Simulation summary

When Ga substituting for Pt in CrPtPd6 (P4/mmm) (1 in 4) is calculated with HSE06, the energy of substitution is -2.35 eV.

We ran optB88-vdW on Au$_6$CuIn$_2$ (P4$_2$/mnm) and found that its calculated band-gap energy is 0.00 eV.

When Y3MnAl3Ge2 (P-62m) is calculated with PBEsol (remark: not the ground state), the net magnetic moment μ is 0.18 μ_B/atom.

When Ca$_3$Zn(010) surface (Pnma) (5.0 Å film) is calculated with r2SCAN+rVV10, the work function φ is 2.59 eV.

We ran HSE12s on ScPdAu$_4$(010) surface (C2/m) (8.6 Å film) and found that its work function φ is 4.80 eV.

When Ge substituting for Ga (site 1 of 3) in Ca3Ga5 (P21/m) (1 in 20) is calculated with WC, the DOS within ~0.4 eV of E$_F$ is 0.321 states/eV per atom.

When Cu$_3$AsS$_2$Se$_2$ (Fmm2) is calculated with r²SCAN, the DOS within ~0.4 eV of E$_F$ is 0.277 states/eV per atom.

When Ba$_2$Au$_5$Ge$_3$ (P$\bar{4}$m2) is calculated with BEEF-vdW, the DOS within ~0.4 eV of E$_F$ is 0.346 states/eV per atom.

When HfNiP (Pnma) is calculated with mBEEF, the DOS within ~0.4 eV of E$_F$ is 0.471 states/eV per atom.

When the (11-20) surface of HgP2 (P63/mmc) (6.6 Å film) is calculated with PBEsol, the average nearest-neighbor distance is 2.374 angstrom, the vertical distance between the film's topmost and bottommost nuclei is 5.278 angstrom and the minimum atomic pair distance r$_{min}$ is 2.157 angstrom.

When ScNbO$_4$ (C2/c) is calculated with PBEsol, the G$_H$ is 55.35 GPa, the polycrystalline Young's modulus (Hill) is 149.2 GPa, the ν (Hill average) is 0.348, the speed of sound (longitudinal, polycrystalline) is 6.769 km/s and the transverse sound velocity v$_t$ of the polycrystalline aggregate is 3.271 km/s.

When Hf$_3$Ti$_3$GeSi$_2$(10$\bar{1}$0) surface (P$\bar{6}$2m) (18.1 Å film) is calculated with r²SCAN, the average nearest-neighbor distance is 2.648 angstrom, the vertical distance between the film's topmost and bottommost nuclei is 16.76 angstrom and the minimum atomic pair distance r$_{min}$ is 2.553 angstrom.

We ran r²SCAN on a (001) surface slab of CrAl$_{12}$ (about 8 Å thick, with Zn for the outermost Al) and found that its net magnetic moment μ is 0.21 μ_B/atom.

When Ca$_2$Cu$_3$Zn(10$\bar{1}$0) surface (P6$_3$/mmc) (13.8 Å film) is calculated with SOGGA (remark: doubtful: it includes the strain energy of another functional's geometry), the γ$_{surf}$ is 0.83 J/m².

We ran HSEsol on WMo$_2$SnS$_8$ (P3m1) and found that its DOS within ~0.4 eV of E$_F$ is 0.022 states/eV per atom.

We ran LDA on Hg substituting for Ga in Ca3Pt4Ga4 (I-42m) (1 in 12) and found that its DOS within ~0.4 eV of E$_F$ is 0.369 states/eV per atom.

We ran LDA on the (010) surface of FeIr5 (Cm) (4.1 Å film) and found that its calculated band-gap energy is 0.00 eV.

When Ca$_2$AlGeAs(010) surface (P2$_1$/m) (4.2 Å film) is calculated with r2SCAN+rVV10, the VBM depth below vacuum is 3.47 eV.

We ran HSE06 on the (100) surface of CsNaTe (P4/nmm) (13.1 Å film) and found that its γ$_{surf}$ is 0.27 J/m².

When Li incorporated on the Cu sublattice in Zr$_2$CuTe$_4$ (I4$_1$/amd) (1 in 4) is calculated with SG4, the DOS within ~0.4 eV of E$_F$ is 0.463 states/eV per atom.

We ran r2SCAN+rVV10 on a neutral H interstitial in LaNiCu11 (P-1) (26-atom cell, from the pure elements) (remark: doubtful: it includes the strain energy of another functional's geometry) and found that its E$_f$ is 0.01 eV.

When Au2SnSb2 (R-3m) is calculated with r²SCAN, the cell length a is 4.150 angstrom and the lattice parameter c is 24.23 angstrom.

When L10 FeNi(110) surface (10.5 Å film) is calculated with PBEsol, the work function φ is 4.73 eV.

When Mn incorporated on the Cr sublattice in NaCrSe$_2$ (P$\bar{3}$m1) (1 in 9) is calculated with r²SCAN, the cell spin magnetic moment is 28 Bohr magnetons and the maximum site-projected spin moment is 4.104 Bohr magnetons.